First-principles data

[HSE06] Ba1 O8 Sr1 Y4 (Pmc2_1): calculated lowest direct bandgap = 4.98 eV, calculated energy gap including spin-orbit interaction = 4.98 eV
[r²SCAN] Ag2 Ge2 Pr1 (I4/mmm): mean Bader charge on praseodymium atoms = 1.57 e, mean Bader charge on silver atoms = -0.25 e, mean Bader charge on germanium atoms = -0.53 e